| crystal | symmetry | system | method | remark | surface energy σ [J/m2] |
|---|---|---|---|---|---|
| tetragonal Ga₂GeS | No. 122 | (211) slab | r2SCAN+rVV10 | - | 0.84 |
| orthorhombic YNiIn₂ | No. 63 | (170) slab, nonmagnetic calculation | DFT (r2SCAN) | - | 1.14 |
| rhombohedral Zr₂Co₁₇ | No. 166 | (213̄1) slab | DFT (r2SCAN) | - | 2.49 |
| monoclinic Ca₃CdTi₈F₄₀ | No. 8 | (001) slab | DFT (r2SCAN) | perhaps lowered by a distortion | 0.27 |
| Zr4Os2N | Fd-3m | (331) surface | DFT (r2SCAN) | - | 2.32 |
| monoclinic Sc₂SnO₅ | No. 15 | (201) slab | DFT (r2SCAN) | - | 0.98 |
| orthorhombic CdInBr₃ | No. 62 | (001) slab | r2SCAN+rVV10 | - | 0.18 |
| Th | Fm-3m | (100) surface | DFT (r2SCAN) | - | 1.18 |
| rhombohedral W₉C₄ | No. 155 | (112̄3) slab | DFT (r2SCAN) | - | 3.09 |
| GdMgGa | P-62m | (0001) surface | DFT (r2SCAN) | - | 1.29 |
| hexagonal NdNi₄Ga₆ | No. 187 | (101̄0) slab, nonmagnetic calculation | DFT (r2SCAN) | - | 1.39 |
| rhombohedral W₇Mo | No. 166 | (123̄2) slab | DFT (PBEsol) | - | 3.71 |